First-principles data

formula; symmetry; case; theory; remark; result
Mg2LaSi2; P4/mmm; -; r2SCAN meta-GGA; -; average DOS within approximately ±0.4 eV of the Fermi level 0.318 states/eV per atom
Hf3Co4Si4; Immm; neutral Co-on-Hf antisite (6-fold site), relative to the pure elements, supercell of 33 atoms; DFT-LDA; doubtful: it includes the strain energy of another functional's geometry; ΔE_f 3.43 eV
Ge5SeS5; P1; -; HSE06 hybrid DFT; -; theoretical band gap 0.00 eV
Ti3AgTe6; R-3; (11-20) surface plane, 9.8 Å thick layer; r2SCAN meta-GGA; -; workfunction 5.04 eV
BaNiSnGe2; I4mm; -; r2SCAN meta-GGA; -; heat of formation -0.43 eV per atom
LiScC2O6; R-3; neutral interstitial C, cell size N_atoms = 30; Hartree-Fock; -; "theoretical maximum bandgap in the neighbourhood of the Fermi energy 11.99 eV; theoretical E_LUMO − E_HOMO 11.99 eV"
Ca5Cu2Cd; Fmmm; -; HSE06 hybrid DFT; -; average DOS within approximately ±0.4 eV of the Fermi level 0.552 states/eV per atom
RhCo3Sb12; R-3; As incorporated on the Sb sublattice (next to 1 Co, 1 Rh and 2 Sb), 1 of 24 replaced; r2SCAN meta-GGA; -; "lattice parameter a 12.87 Å; unit-cell parameter c 7.848 Å; doped-site bond distance d_avg, averaged over the 4 nearest neighbours 2.655 Å; volume change per atom -1.075 %"
MgCdTi2N4; Pc; -; DFT (PBEsol); doubtful: the cell and its end members may not have kept one structure; mixing enthalpy with respect to Pna21 CdTiN2 and Pna21 MgTiN2 24.74 meV atom⁻¹
CsLiMgS2; C2/m; Te incorporated on the S sublattice (5-fold site), 1 of 12 replaced; r2SCAN meta-GGA; -; "theoretical maximum bandgap in the neighbourhood of the Fermi energy 3.187 eV; theoretical E_LUMO − E_HOMO 3.187 eV"
Mg7Y3Ru; P63/mmc; Ir substituting for Ru, 1 in 4; r2SCAN meta-GGA; -; energy of substitution -1.14 eV
Pt5Pd7; Cm; Ni incorporated on the Pd sublattice (site 4 of 7), 1 of 21 replaced; DFT (PBEsol); -; "average DOS within approximately ±0.4 eV of the Fermi level 1.590 states/eV per atom; spin polarisation of the electronic states near the Fermi level -5.45 %"
SnPtS4; P3m1; P incorporated on the S sublattice (site 2 of 4), 1 of 16 replaced; vdW-DF-cx; doubtful: the moment doesn't fit the electron count, so bands are partly filled on this k-mesh; "total spin magnetic moment of the cell 0.880 μ_B; maximum site-projected spin moment 0.265 μ_B"
Zr2N2Te; P63/mmc; (11-20) surface plane, 3.7 Å thick layer; HISS; -; ionization potential (IP) 6.21 eV
SrLaRh5As2; P4/mmm; Zr incorporated on the La sublattice, 1 of 4 replaced; PET-OMat-S (machine-learned potential); -; energy of substitution -0.79 eV
Au8Cu7Mo; I4/mmm; middle pair; GAM; -; average DOS within approximately ±0.4 eV of the Fermi level 0.378 states/eV per atom
LaGa2SiGe; P3m1; -; HSE06 hybrid DFT; -; V/N 22.3 Å3/atom
HfTi3O8; Immm; neutral Hf-on-Ti antisite (site 1 of 2), cell size N_atoms = 36; r2SCAN meta-GGA; -; "theoretical maximum bandgap in the neighbourhood of the Fermi energy 2.453 eV; theoretical E_LUMO − E_HOMO 2.453 eV"
MgRuRhSi; F-43m; (110) surface, 6.3 Å film; BEEF-vdW; -; workfunction 4.51 eV
La2Ga2Sn; P4/mbm; neutral Sn vacancy, relative to the pure elements, supercell of 30 atoms; r2SCAN meta-GGA; -; ΔE_f 2.43 eV
AlInGa6As2Sb6; Cm; -; DFT-LDA; -; theoretical band gap 0.00 eV
Cr7Ge; R-3m; close dopant pair; MACE-MPA-0 (machine-learned potential); -; pairwise interaction energy ΔE_int (positive = repulsive) 0.305 eV
GeSi7; P2/c; neutral Si vacancy (site 4 of 4), 32-atom cell; r2SCAN meta-GGA; -; "average outward displacement of the defect's nearest neighbors -0.243 Å; greatest distance moved by any host atom 0.410 Å"
CsGaBiH; P3m1; -; SevenNet-l3i5 (machine-learned potential); -; "Hill-averaged shear modulus G_H 6.92 GPa; Young's modulus E in the Hill approximation 16.73 GPa; C11 26.31 GPa; C12 11.01 GPa; C13 1.11 GPa; C33 14.73 GPa"